Simulation summary

HSE12s predicts that wurtzite beryllium sulfide (space group P6$_{3}$mc) (at 8 GPa) has a computed band gap of 4.38 eV. Measurements on BeS (F-43m) at ambient pressure find a band gap of 5.5 eV.
r2SCAN meta-GGA gives CoGe$_{2}$ (cobalt digermanide) (space group Cmce) (+3.6% shear strain between [001] and [100]) a mean distance to the nearest neighbour of 2.425 Å, a shortest distance from Ge to its first shell of neighbours of 2.416 Å and a longest distance from Ge to its first shell of neighbours of 2.985 Å.
DFT (PBEsol) predicts that Zr$_{3}$Sc$_{3}$Ru$_{2}$Pd$_{4}$ (space group I4/mmm) (-0.8% biaxial strain in the (110) plane) has a lowest optical phonon at the zone centre (negative if imaginary) of 72.17 cm⁻¹.
DFT (PBEsol) gives NbW$_{2}$Mo$_{3}$ (space group Amm2) a lowest optical phonon at the zone centre (negative if imaginary) of 125.0 cm⁻¹, an electron-phonon coupling constant λ of 0.273 and an electrons' mean free path at 300 K of 17.81 nm.
HSE06 hybrid DFT gives BiAlF$_{6}$ (space group R$\bar{3}$) a computed band gap of 7.07 eV.
HSE06 hybrid DFT gives Cs$_{2}$AuCdI (space group P4/nmm) a density of states within about 0.2 eV of the Fermi level of 0.265 states/eV per atom.
SCAN+rVV10 gives VCr$_{2}$ (space group Fd$\bar{3}$m) a volume of 12.1 Å³/atom.
r2SCAN meta-GGA predicts that WH (tungsten monohydride) (space group P6$_{3}$/mmc) (-4.5% biaxial strain in the (0001) plane) has a density of states within about 0.2 eV of the Fermi level of 0.405 states/eV per atom, a mean Fermi velocity of 5.112 10⁵ m/s, an energy relative to the unstrained cell of 72.67 meV/atom and a mean in-plane stress, positive in tension of -31.57 GPa.
DFT (PBEsol) predicts that TiVMoPt (space group F$\bar{4}$3m) (remark: without LO-TO splitting) has a highest zone-center phonon frequency of 249 cm-1.
r2SCAN meta-GGA predicts that PdAu$_{2}$Ga (space group Fmmm) has a volume of 16.3 Å³/atom.
DFT (PBEsol) gives Fe$_{7}$NiN$_{2}$ (space group I4/mmm) a net magnetic moment of 1.61 μB/atom.
HSE06 hybrid DFT predicts that ScZrV$_{2}$P$_{2}$ (space group I4mm) has a computed band gap of 0.00 eV.
r2SCAN meta-GGA gives Hg3ZnTe4 (space group R3m) a lowest optical phonon at the zone centre (negative if imaginary) of 17.83 cm⁻¹.
r2SCAN+D3(BJ) predicts that Pt3Se4Te2 (space group P3m1) (at 1 GPa) has a density of states within about 0.2 eV of the Fermi level of 0.289 states/eV per atom.
OFR2 gives PbMg$_{2}$S$_{2}$Se (space group Cmc2$_{1}$) (remark: doubtful: it includes the strain energy of another functional's geometry) a formation energy of -1.12 eV/atom.
AM05 gives AlPtNiZn (space group I-4m2) a density of states within about 0.2 eV of the Fermi level of 0.313 states/eV per atom and a mean Fermi velocity of 7.629 10⁵ m/s.
HSE06 hybrid DFT predicts that C15 ZrCr$_{2}$ (space group Fd$\bar{3}$m) has a formation energy of 0.75 eV/atom.
HSE03 predicts that Pb$_{2}$SiGe$_{3}$ (space group P3m1) has a volume of 28.2 Å³/atom.
r2SCAN meta-GGA predicts that ZrSnPtS$_{6}$ (space group P3m1) has a mean electron effective mass of 0.59 m_e.
r2SCAN meta-GGA gives KTl2InBr4 (space group P2/m) (-2.4% biaxial strain in the (100) plane) an energy relative to the unstrained cell of 2.028 meV/atom and a mean in-plane stress, positive in tension of -0.372 GPa.
DFT (PBEsol) gives Ta$_{4}$NbN$_{5}$ (space group P$\bar{6}$m2) (remark: without LO-TO splitting) a highest zone-center phonon frequency of 628 cm-1.
DFT-LDA gives VTi$_{3}$Si$_{2}$Ge$_{2}$ (space group Pm) a density of states within about 0.2 eV of the Fermi level of 0.629 states/eV per atom.
r2SCAN meta-GGA gives CdLuAsS (space group R3m) (on the lattice of CdInAsS) a computed smallest direct gap of 1.853 eV.
PET-OMat-S (machine-learned potential) predicts that Cd$_{4}$TaNbN$_{6}$ (space group C2) has a formation energy of -0.20 eV/atom.